Simulation summary

## ordered Sn<sub>1.5</sub>Ge<sub>0.5</sub>O<sub>3</sub> (R3)
MACE-MPA-0 (machine-learned potential) results
remark: doubtful: it includes the strain energy of another functional's geometry
mixing enthalpy with respect to R-3 Sn<sub>2</sub>O<sub>3</sub> and R-3 Ge<sub>2</sub>O<sub>3</sub>: 46.40 meV per atom